DFT results

We ran PBEsol on intermetallic Fe₂Ni (10-10) (P-3m1, No. 164) (10.5 Å film) and found that its net magnetic moment is 2.02 μB/atom. When a (100) slab of SrI₂ (strontium iodide) (Pnma, No. 62) (18.9 Å film) is calculated with HSE06@PBE, the ionization energy is 6.89 eV. When substitutional arsenic on the sulfur site (As_{S}) in B4 MgS (2.78% As) is calculated with vdW-DF-cx, the net spin moment of the cell is 1 μB and the largest spin moment on one atom is 0.585 μB. When Sc₂Ga₂SiO₈ (C2/m, No. 12) is calculated with HSE06, the calculated widest gap near the Fermi level is 5.206 eV and the calculated gap between filled and empty levels is 5.206 eV. When a (100) slab of KAlF₄ (potassium aluminum fluoride) (I-4m2, No. 119) (18.3 Å film) is calculated with PBE+D3(BJ), the ionization energy is 8.70 eV. We ran GW (G0W0@PBE) on In3AlGa2N6 (P31m) and found that its calculated band gap is 1.11 eV. We ran r2SCAN+D3(BJ)+SOC on rock-salt LuS (Fm-3m) and found that its density of states within about 0.2 eV of the Fermi level is 0.381 states/eV per atom and its mean Fermi velocity is 9.864 10⁵ m/s. When a (0001) slab of InCu₃O₂ (indium copper oxide) (R-3m, No. 166) (9.7 Å film) is calculated with PBEsol, the surface energy is 0.17 J/m2. When In₃Cu₅O₄ (indium copper oxide) (P2, No. 3) is calculated with PW91 (remark: doubtful), the density of states within about 0.4 eV of the Fermi level is 0.184 states/eV per atom. We ran AM05 on Ta8N5 (P4/mmm) (remark: doubtful: it includes the strain energy of another functional's geometry) and found that its formation energy is -1.07 eV/atom. When a (100) film of Pt₂GeSi (about 7 Å thick (on the ordered crystal's own axes), with Sn for the outermost Ge) is calculated with PBEsol, the density of states within about 0.2 eV of the Fermi level is 0.385 states/eV per atom. When a neutral arsenic-on-aluminum antisite (As_{Al}) in ScAlPAs (Pmn2₁, No. 31) (32-atom cell, from the pure elements) is calculated with LDA (remark: doubtful: it includes the strain energy of another functional's geometry), the formation energy is 1.36 eV. We ran PBE+D3(BJ) on a sheet of Nb3Se2S4 (P1) (2 layers) and found that its mean distance to the nearest neighbour is 2.493 Å, its height between the outermost atoms is 9.588 Å and its mean spacing of the layers is 6.086 Å. We ran MACE-MPA-0 (machine-learned potential) on Sn₂TiSiO₈ (Pm, No. 6) and found that its volume is 10.9 Å³/atom. When a neutral silicon vacancy (V_{Si}) (site 2 of 5) in CSi₇ (Amm2, No. 38) (32-atom cell) is calculated with GFN1-xTB (tight binding), the density of states within about 0.4 eV of the Fermi level is 0.242 states/eV per atom. We ran LDA on the (001) surface of Ag (Fm-3m) (16.0 Å film) and found that its density of states within about 0.2 eV of the Fermi level is 0.253 states/eV per atom. We ran WC on NiAs-type PtSn (10-10) (P6₃/mmc, No. 194) (14.3 Å film) and found that its density of states within about 0.2 eV of the Fermi level is 0.441 states/eV per atom. We ran PBEsol on a (11-20) slab of Mg₂Zn₃S₅ (magnesium zinc sulfide) (R3m, No. 160) (7.7 Å film) and found that its mean distance to the nearest neighbour is 2.304 Å, its distance between the film's outermost nuclei is 6.365 Å and its shortest distance between two atoms is 2.241 Å. When a neutral O vacancy (next to 4 Y) in Y2Mn2O7 (Fd-3m) (44-atom cell) is calculated with PBEsol, the mean outward shift of the defect site's first shell of neighbours is 0.015 Å and the largest shift of a host atom is 0.083 Å. When a (11-20) slab of PdPtF₆ (palladium platinum fluoride) (R-3, No. 148) (10.5 Å film) is calculated with PBE, the mean distance to the nearest neighbour is 1.959 Å, the distance between the film's outermost nuclei is 10.24 Å and the shortest distance between two atoms is 1.869 Å. When a (010) slab of PdNiSi₂ (palladium nickel silicide) (Pmn2₁, No. 31) (16.1 Å film) is calculated with vdW-DF2, the density of states within about 0.2 eV of the Fermi level is 0.385 states/eV per atom. We ran r²SCAN on Al₂PAs (11-20) (R3m, No. 160) (7.9 Å film) and found that its ionization energy is 5.84 eV. When a sheet of tetragonal BiOBr (P4/nmm, No. 129) (1 layer) is calculated with MACE-MPA-0+D3(BJ) (machine-learned potential), the formation energy is -1.40 eV/atom. We ran LDA on intermetallic Ca₂Au₂Pb (100) (P4/mbm, No. 127) (7.9 Å film) (remark: doubtful: it includes the strain energy of another functional's geometry) and found that its surface energy is 0.99 J/m2.